Compound  System  Functional  Remark  Result
low-density a-InGaZnO4 (ρ = 5.53 g/cm³)  O atom (bonded to 2 In, 1 Ga and 1 Zn at 1.85 to 2.24 Å), defect-free, quenched sample 7  r2SCAN with semicore states  such values missed their lab check; a learned potential made the glass  ¹⁷O quadrupolar coupling constant C_Q 3.45 MHz
amorphous SiO2 with 4.1 OH per nm²  band of the antisymmetric Si-O stretch of OH bonded to Si (mixed with the bend of OH bonded to Si; motion of the slab's own bonds; one mode per cell) at the reacting site before the step O-H* + SiMe3Cl → O-SiMe3* + HCl, 1.5 nm² cell  r2SCAN+rVV10  one small patch, and a learned potential made the glass  average bond length for the stretching mode 1.611 angstrom; interatomic force constant along the bond axis, from the Cartesian Hessian 28.8 eV/Å²; contribution of the assigned motion to the band 51 %